Calculated properties

InGaAsSb (R3m), (11-20) face, film 6.6 angstroms in thickness by PBEsol+D3(BJ) => CBM depth below vacuum 4.50 eV